Calculated properties

When a Hf atom (bonded to 6 O at 2.03 to 2.33 Å and 1 As at 2.82 Å; 1.7 Å into the amorphous HfO2 from the interface) in a stack of HfO2/GaAs(110) stack is calculated with PBEsol ΔSCF on HSE06 geometries (remark: atoms' shifts narrowly missed their lab check; one small model of the interface; the frozen core made Hf's shifts 21% too large in test molecules), the Hf 4f binding energy shift relative to the average inside the amorphous HfO2 is -0.34 eV, the Hf 4f XPS shift (initial-state part, referenced to the average peak position inside the amorphous HfO2 film) is 0.05 eV and the ΔBE(Hf 4f) from final-state screening (vs. a-HfO2 interior average) is -0.39 eV.
When an isolated neutral P–Sr atom pair (spin treatment: unrestricted, state: lowest found) is calculated with scalar-relativistic r²SCAN, the expectation value of the total spin-squared operator S² at r = 1.8 Å is 0.76, the expectation value of the total spin-squared operator S² at r = 2 Å is 0.76, the expectation value of the total spin-squared operator S² at r = 2.2 Å is 0.76 and the expectation value of the total spin-squared operator S² at r = 2.4 Å is 0.87.
When [Fe(HCO3)(OH)(H2O)4]+ in water (octahedral, sextet, ligand bound by 1 O, protonated at O; ligand, in any protonation state: carbonate) is calculated with ωB97M-V/SMD//B3LYP-D4 with no outer waters, the energy of the highest occupied molecular orbital is -10.886 eV, the LUMO level (possibly a diffuse orbital) is -1.221 eV, the ΔE_solv (continuum model) is -406.5 kJ/mol and the dipole moment about the center of mass is 15.89 D.
When the reaction GeCl4 → GeCl3* + Cl* on H-terminated Ge(100)-(2×1), one H per surface dimer atom (1.28 nm² periodic slab model) is calculated with r²SCAN+rVV10 (remark: this method missed its lab check on barriers; from a constrained structure, not a true saddle), the E_TS − E_IS, with the adsorbed state as initial state (IS) is 1.14 eV and the TS energy relative to separated reactants is 0.77 eV.
We ran ωB97M-V/SMD//B3LYP-D4 on the aqueous cleavage of the Si-N bond of SiCl(OH)2-NHSiH3 (a cluster model of nitride with leftover Cl) by OH⁻ (3 further explicit waters, etchant at 1 mol/L, associative path) (remark: this method missed its lab check; a lower path may exist; ωB97M-V's Si-N barriers are far below those from measured etch rates) and found that its Gibbs free energy barrier at 25 °C (largest rise from the reactants or any preceding minimum) is 76.3 kJ/mol, its log10 of the pseudo-first-order Eyring rate constant per bond in s⁻¹ at 25 °C and 1 mol/L etchant is -0.6 and its decimal logarithm of the second-order Eyring rate coefficient per bond in dm³ mol⁻¹ s⁻¹ at 25 °C and infinite dilution is 4.8.
When the reaction Zn(C2H5)F* → ZnF* + C2H5* on Ru(0001) is calculated with rev-vdW-DF2 (remark: this method puts whole depositions too far uphill), the energy change of the surface reaction, each species adsorbed on its own is -0.60 eV.
We ran DD-PBE0 on HSE06 geometries on F on O's site next to interstitial F in monoclinic HfO2 (P21/c) (charge +1, spin 1/2, on the O site with 3 Hf at a mean 2.08 Å, about C1 symmetry) (remark: a lower, rearranged state exists) and found that its spin population summed over all F atoms is 0.08 electrons, its spin population summed over all Hf atoms is -0.02 electrons and its spin population summed over all O atoms is 0.94 electrons.
When the reaction [C5H13O2Si]* + HfCl4 → Cl* + [C5H13O2Si]HfCl3* at a full inhibitor layer of trimethoxy(propyl)silane (bound by Si(nPr)(OMe)3 + H* → SiC5H13O2* + CH4O; 2.3 per nm²) on hydroxylated monoclinic ZrO2(-111), with 4.5 bridging OH per nm² (1.33 nm² cell, gas at 10 Pa) is calculated with transition-state theory on r²SCAN+rVV10 (remark: not checked against measurements; from a constrained structure, not a true saddle; in the adsorbed product the ligand only bridges to the surface; other bonds change too; the constraint may raise the top; the product can fall back, so it assumes a further step that takes 1 s; with estimated vibrations), the log10 of the net rate per site in s⁻¹ at 150 °C, ignoring competing reactions is -10.8, the log10 of the net rate per site in s⁻¹ at 250 °C, ignoring competing reactions is -11.4 and the log10 of the net rate per site in s⁻¹ at 350 °C, ignoring competing reactions is -11.9.
We ran rev-vdW-DF2//r²SCAN+rVV10 on the etch step (*N)2SiF2 + HF(g) → (*N)SiF3 + *NH (HF breaking the Si-N back bond; once the site has reacted with 1 HF; the site also has a dative bond to *NH2) on β-Si3N4(0001) slab covered with 6.0 F/nm² and 6.0 NH/nm² (lateral cell size: 1.50 nm²) (remark: r2SCAN+rVV10 missed its lab check on barriers; a lower adsorbed state, with the proton already passed, may exist) and found that its E(TS) − E(adsorbed reactants) is 0.94 eV.
We ran ωB97M-V//ωB97X-D3(BJ) on the gas-phase dissociation CF3CH2I⁻ → CF3CH2 + I⁻ (parent molecule: 1,1,1-trifluoro-2-iodoethane) (remark: not checked against measurements) and found that its fragmentation energy at 0 K is 0.43 eV.
We ran r²SCAN ΔSCF on r²SCAN+rVV10 geometries on a surface Ti atom (bonded to 8 Si, and to Cl of the adsorbate; level with the adsorbate-free surface's top heavy atom) beside intact adsorbed SiMe3Cl on pristine (001) facet of C54-type TiSi2 (at a coverage of 0.64/nm²) (remark: its lab check passed, but had no case like this; the thin slab distorts; the surface is metastable, as it has a lower form; its calibration, in a metal, may not carry over; at best metastable, as a reacted form is lower) and found that its titanium 2p3/2 electron binding energy below the Fermi level after calibration against a single experimental peak is 453.92 eV.
When half-Heusler MgPtSb (No. 216) (crystal structure from r2SCAN) is calculated with r²SCAN, the G/A (ballistic) across (001) is 0.653 ×10¹⁵ S/m², the G/A (ballistic) across (110) is 0.637 ×10¹⁵ S/m² and the G/A (ballistic) across (111) is 0.667 ×10¹⁵ S/m².
When gaseous ReO2H (name: hydridodioxorhenium) is calculated with ωB97M-V//ωB97X-D3(BJ) (remark: not checked against measurements; the double hybrid and the other functionals disagree; a ground state's spin is unsure), the IP_vert is 10.45 eV.
We ran r²SCAN+rVV10 with HSE06 band edges on a substitutional Cl impurity in Te-I (under the most favourable growth conditions for the dopant, Δμ_Cl = -1.2 eV and Δμ_Te = 0 eV relative to the elemental phases) (remark: an unsure finite-size correction; not checked against measurements) and found that its defect formation energy at the valence band maximum (q = +1) is 0.57 eV, its defect formation energy at the valence band maximum (q = 0) is 0.97 eV, its defect formation energy at the valence band maximum (q = -1) is 1.43 eV and its formation energy ΔE_f with the Fermi level at the center of the bandgap is 0.88 eV.
When an O atom (of a hydroxyl; neighbours Ga at 1.86 Å (which has 4 O), Zn at 2.04 Å (4 O), Zn at 2.48 Å (5 O); H at 0.985 Å; 0.99 Å from the defect) at interstitial H (charge +1; as a hydroxyl; nearest metals Zn at 2.3 Å, Ga at 2.5 Å, Zn at 2.6 Å, Ga at 2.7 Å and Zn at 3.4 Å) in InGaZnO4 with an amorphous structure is calculated with r²SCAN with a full core hole (remark: such values missed their lab check; a learned potential made the glass), the shift in the O K-edge absorption threshold with respect to the same atom without the defect is 2.01 eV and the O K-edge NEXAFS centroid shift referenced to the same atom without the defect is 0.79 eV.
We ran LAK on r²SCAN geometries on a Ga atom (neighbours O at 1.87, 1.87, 1.90, 1.92 and 2.17 Å; nearest metal Zn at 3.08 Å; 4.19 Å from the defect) at an O vacancy (charge +1; the missing O was bonded to 3 Ga; nearest metals Ga at 1.7 Å, Ga at 2.7 Å, Ga at 3.2 Å, Zn at 3.3 Å and Zn at 3.4 Å) in amorphous In-Ga-Zn-O (In:Ga:Zn = 1:2:1) (remark: a learned potential made the glass; this form is never the stable one in HSE06) and found that its s-like net spin within the atom's PAW radius is 0.003 electrons, its p-projected spin density integrated over the atomic PAW sphere is 0.000 electrons and its d contribution to the atomic spin moment inside the PAW sphere is 0.001 electrons.